Calculated properties

The Fe_{i} defect in GaAs was studied in DD-RSH-CAM, where its distance from the Fe atom to its nearest neighbour, As (charge +2) equals 2.51 Å and its distance from the Fe atom to its nearest neighbour, Ga (charge +1) equals 2.56 Å.